When CuMg3O4 (space group I4/mmm, #139) is calculated with r2SCAN, the shear modulus G is 108 GPa and the E-modulus is 269 GPa.

When Mg2CdTe3 (space group Cmc21, #36) is calculated with r2SCAN, the formation enthalpy is -0.9 eV per atom.